Compound; Case; Functional; Remark; Calculated change in the band gap from the dopants' lattice strain alone [eV]
diamond (Fd-3m) with In on 1.56% of the C sites (2.8×10²¹ cm⁻³); periodic array of neutral dopants, at the undoped r2SCAN lattice; r2SCAN meta-GGA; not checked against measurements; -0.106